| formula | space group | functional | formation enthalpy [eV atom⁻¹] |
|---|---|---|---|
| IrSn4 | P3_121 | BEEF-vdW | -0.16 |